At the LDA level, MoReTe4 (P-6m2) (remark: doubtful: it includes the strain energy of another functional's geometry) shows an enthalpy of formation of -0.04 eV/atom.